First-principles data

1. ZrScY₂O (P4/mmm, no. 123): r²SCAN formation energy -1.15 eV/atom
2. Li6ZnGe2 (C2/m): r²SCAN formation energy -0.34 eV/atom
3. CrPbIO₆ (P312, no. 149): r2SCAN shifted to the HSE06 gap onset of direct absorption at 1 per μm 3.42 eV, theoretical onset above band gap 0.07 eV, onset of direct absorption at 10 per μm 3.57 eV, direct absorption at 589 nm 0.00 per μm, efficiency of an ideal solar cell 0.5 μm thick by direct absorption 1.6 %
4. Ba₂CaWO₆ (barium calcium tungstate) (R3̄, no. 148): r²SCAN distance to the next valence band 0.00 eV
5. KBaYB6O12 (R3): r2SCAN shifted to the HSE06 gap refractive index at 589 nm (across c) 1.66, refractive index at 589 nm (along c) 1.58
6. Rb2TeS2 (Cmc21): r2SCAN+rVV10 formation energy -0.99 eV/atom
7. Bi₄U₃ (I4̄3d, no. 220): r2SCAN+rVV10 band centre from the Fermi level (filled shells, Bi 6p) -2.31 eV
8. CaSr₂F₆ (Immm, no. 71): r²SCAN volume 15.2 Å³/atom